orthorhombic BaMg$_2$RhH$_8$ (No. 47), wavelength: 633, thickness: 10 / r2SCAN, for the best-conducting or the mean polarisation / E$_{pl}$ of the lowest plasmon mode (best-conducting or average polarization) 2.11 eV
tetragonal LiTiPt$_2$ (No. 139) / r2SCAN, from the optical spectrum / plasma frequency of the Drude term 4.66 eV
BeGa2O4 (P21/m) / r2SCAN / low-frequency dielectric constant 7
xenotime-type ScAsO$_4$ / HSE06 / net magnetization 0.0 μB/atom
hexagonal Ba$_3$Pt$_3$Si (No. 189) / r2SCAN / V/N 32 Å3/atom
CdBeGeSe4 (I-4) / r2SCAN+rVV10 / calculated electronic band gap 2.1 eV
orthorhombic ThTeO$_5$ (No. 71) / r2SCAN / net magnetization 0.0 μB/atom
tetragonal ThAu$_2$Ge$_2$ (No. 139) / r2SCAN, from the optical spectrum / plasma frequency of the Drude term 4.04 eV